r2SCAN predicts that ErS2 (P4/nmm) has a nearest neighbours (S–S) of 2.70 Å and a nearest neighbours (Er–S) of 2.81 Å.
r2SCAN predicts that orthorhombic intermetallic MgPdAg14 (Amm2, No. 38) has a nearest neighbours (Ag–Ag) of 2.86 Å and a nearest neighbours (Mg–Pd) of 2.87 Å.
r2SCAN gives monoclinic hafnium tantalum carbide Hf2TaC2 (C2/c, No. 15) a nearest neighbours (Ta–C) of 2.14 Å and a nearest neighbours (Hf–C) of 2.27 Å.
r2SCAN gives ErCoSi2 (Cmcm) a nearest neighbours (Co–Si) of 2.19 Å and a nearest neighbours (Er–Si) of 2.99 Å.
r2SCAN predicts that orthorhombic intermetallic CaYAu2In4 (Amm2, No. 38) has a nearest neighbours (Au–In) of 2.82 Å, a nearest neighbours (Ca–Au) of 3.10 Å and a nearest neighbours (Y–Au) of 3.10 Å.
r2SCAN gives orthorhombic lithium neptunium oxide Li2NpO3 (Cmmm, No. 65) a nearest neighbours (Li–O) of 1.89 Å and a nearest neighbours (Np–O) of 2.24 Å.
r2SCAN predicts that tetragonal iridium gallium boride Ir4Ga8B (I41/acd, No. 142) has a nearest neighbours (Ir–B) of 2.13 Å and a nearest neighbours (Ir–Ga) of 2.58 Å.
r2SCAN+rVV10 predicts that C11H11CaNO7 (P-1) has a nearest neighbours (O–H) of 0.99 Å, a nearest neighbours (C–H) of 1.08 Å, a nearest neighbours (C–O) of 1.24 Å, a nearest neighbours (C–N) of 1.33 Å, a nearest neighbours (C–C) of 1.39 Å and a nearest neighbours (Ca–O) of 2.28 Å.
r2SCAN gives cubic intermetallic Fe2HfAl (Fm-3m, No. 225) a nearest neighbours (Fe–Al) of 2.65 Å and a nearest neighbours (Fe–Hf) of 2.65 Å.
r2SCAN+rVV10 gives Na3InCl6 (P-31c) a nearest neighbours (In–Cl) of 2.53 Å and a nearest neighbours (Na–Cl) of 2.73 Å.
r2SCAN predicts that tetragonal lanthanum ruthenium gallium germanide La2RuGa2Ge4 (I4/mmm, No. 139) has a nearest neighbours (Ru–Ge) of 2.53 Å, a nearest neighbours (Ru–Ga) of 2.55 Å and a nearest neighbours (La–Ge) of 3.18 Å.
r2SCAN+U gives orthorhombic yttrium manganese oxide Y3MnO6 (Cmc21, No. 36) a nearest neighbours (Mn–O) of 1.86 Å and a nearest neighbours (Y–O) of 2.21 Å.
r2SCAN+rVV10 predicts that tetragonal cesium barium tin oxide Cs2BaSnO4 (I-4, No. 82) has a nearest neighbours (Sn–O) of 1.97 Å, a nearest neighbours (Ba–O) of 2.51 Å and a nearest neighbours (Cs–O) of 2.91 Å.
r2SCAN predicts that hexagonal TiVCAs (P63mc, No. 186) has a nearest neighbours (V–C) of 2.10 Å, a nearest neighbours (Ti–C) of 2.14 Å and a nearest neighbours (V–As) of 2.51 Å.
r2SCAN predicts that orthorhombic magnesium ruthenium boride MgRuB (Cmcm, No. 63) has a nearest neighbours (Ru–B) of 2.12 Å and a nearest neighbours (Mg–B) of 2.46 Å.
r2SCAN predicts that CeCdPa2O8 (I-4m2) has a nearest neighbours (Pa–O) of 2.29 Å, a nearest neighbours (Ce–O) of 2.35 Å and a nearest neighbours (Cd–O) of 2.41 Å.
r2SCAN predicts that monoclinic K3NpO4(O2) (P21/c, No. 14) has a nearest neighbours (O–O) of 1.45 Å, a nearest neighbours (Np–O) of 1.88 Å and a nearest neighbours (K–O) of 2.67 Å.
r2SCAN gives NaHCl2 (R-3m) a nearest neighbours (H–Cl) of 1.55 Å and a nearest neighbours (Na–Cl) of 2.81 Å.
r2SCAN gives rhombohedral NaScNb(PO4)3 (R3c, No. 161) a nearest neighbours (P–O) of 1.50 Å, a nearest neighbours (Nb–O) of 1.96 Å, a nearest neighbours (Sc–O) of 2.02 Å and a nearest neighbours (Na–O) of 2.45 Å.
r2SCAN predicts that Li3AuGa2 (I41/amd) has a nearest neighbours (Au–Ga) of 2.67 Å, a nearest neighbours (Li–Au) of 2.67 Å and a nearest neighbours (Li–Ga) of 2.67 Å.
r2SCAN+rVV10 gives orthorhombic cesium beryllium chromium sulfide Cs2BeCrS4 (Fddd, No. 70) a nearest neighbours (Be–S) of 2.13 Å, a nearest neighbours (Cr–S) of 2.17 Å and a nearest neighbours (Cs–S) of 3.55 Å.
r2SCAN+rVV10 gives cubic strontium bismuth iodide Sr3BiI3 (Pm-3m, No. 221) a nearest neighbours (Sr–Bi) of 3.34 Å and a nearest neighbours (Sr–I) of 3.34 Å.
r2SCAN gives D0a Cu3Al a nearest neighbours (Cu–Cu) of 2.56 Å and a nearest neighbours (Cu–Al) of 2.57 Å.
r2SCAN+rVV10 predicts that monoclinic Cs2(O2)Br (C2/m, No. 12) has a nearest neighbours (O–O) of 1.33 Å, a nearest neighbours (Cs–O) of 3.05 Å and a nearest neighbours (Cs–Br) of 3.57 Å.
r2SCAN+rVV10 gives monoclinic La5As4Te (C2/m, No. 12) a nearest neighbours (La–As) of 3.02 Å and a nearest neighbours (La–Te) of 3.22 Å.
r2SCAN predicts that orthorhombic potassium manganese hafnium sulfide KMnHfS3 (Cmcm, No. 63) has a nearest neighbours (Mn–S) of 2.32 Å, a nearest neighbours (Hf–S) of 2.61 Å and a nearest neighbours (K–S) of 3.18 Å.
r2SCAN gives YbPdIn2 (Cmcm) a nearest neighbours (Pd–In) of 2.76 Å and a nearest neighbours (Yb–Pd) of 2.94 Å.
r2SCAN predicts that tetragonal intermetallic CaScAl2 (P4/mmm, No. 123) has a nearest neighbours (Sc–Al) of 2.93 Å and a nearest neighbours (Ca–Al) of 3.21 Å.
r2SCAN+U gives CsRb2PuF6 (P21/c) a nearest neighbours (Pu–F) of 2.28 Å, a nearest neighbours (Rb–F) of 2.77 Å and a nearest neighbours (Cs–F) of 2.86 Å.
r2SCAN+rVV10 gives tetragonal ordered Hg0.5Cd0.5S (I-42d, No. 122) a nearest neighbours (Cd–S) of 2.53 Å and a nearest neighbours (Hg–S) of 2.55 Å.
r2SCAN gives orthorhombic molybdenum nitride Mo4N3 (Imm2, No. 44) a nearest neighbours (Mo–N) of 2.14 Å.
r2SCAN predicts that orthorhombic Cu2SiSe2S (Cmc21, No. 36) has a nearest neighbours (Si–S) of 2.21 Å, a nearest neighbours (Si–Se) of 2.25 Å and a nearest neighbours (Cu–S) of 2.27 Å.